DFT results

4H-ZnS, (10-10) slab, t_film = 10.0 Å by r2SCAN meta-GGA (remark: doubtful: it includes the strain energy of another functional's geometry) => surface energy σ 0.62 J/m2
NbW2S6 in Cm, No. 8 by PET-OMAD-S (machine-learned potential) (remark: doubtful: it includes the strain energy of another functional's geometry) => heat of formation -1.00 eV per atom
Heusler LiAg2Sn, (1 1 0) slab, t_film = 4.6 Å by GGA-PBE (remark: doubtful: it includes the strain energy of another functional's geometry) => surface energy σ 0.57 J/m2
Mo2SSe3 in P3m1, No. 156, neutral S-on-Mo antisite defect (next to 3 S and 3 Se), 24-site supercell, all Δμ = 0 relative to the elemental phases by PBE+D3(BJ) => E_f 5.59 eV
AlSiGeTaO8 in I-4m2 by DFT-LDA (remark: doubtful: the cell and its end members may not have kept one structure) => AlSi2TaO8–AlGe2TaO8 mixing energy (I-4m2 endmembers as reference) -16.26 meV per atom
MnAl2O4 in I41/amd, No. 141, substitutional Ga on the Al site, substitution level 1/8 by GGA-PBEsol => computed maximum bandgap in the neighbourhood of the Fermi energy 1.873 eV, computed energy gap between occupied and unoccupied states 1.873 eV
TlBiSeTe in R3m, No. 160, (11-20) slab, t_film = 4.4 Å by GGA-PBEsol => surface energy σ 0.28 J/m2
Cu2WS2Se2 in Fmm2, No. 42 by PBE+D3(BJ) => V/N 21.6 Å^3/atom